Simulation summary

Crystal & Symmetry & Case & Theory & Volume [Å³/atom] \\
\hline
ordered Ba0.5Sr0.5Si2 & P2/m, No. 10 & biaxial ε_∥ = +0.75%, (010) plane & PBEsol & 24.1 \\
ordered Ge0.5Si0.5O2 & Cmmm, No. 65 & [100] axis strained uniaxially by +1.5% & PBE & 9.0 \\
Pt2CuAl2 & P3m1 & - & PBEsol & 15.5 \\
lead mercury zinc sulfide (PbHgZnS3) & P3m1, No. 156 & - & PBEsol & 25.6 \\